Computed values

Cd1 Pb4 Se5 [I4/mmm], under biaxial strain of +2% in the (110) plane; PBEsol (remark: doubtful: the gap is so narrow that the bands may be inverted); conduction-band effective mass: 0.21 m₀
HfSnPt2Se8 [P2/m]; r2SCAN+rVV10; conduction-band effective mass: 0.36 m₀
ZnSnSSe [P63mc], +0.5% biaxial strain in the (0001) plane; GLLB-SC; conduction-band effective mass: 0.46 m₀
K2NiF4-type Ca2GeO4 [I4/mmm], +1.5% biaxial strain in the (100) plane; r2SCAN; conduction-band effective mass: 0.42 m₀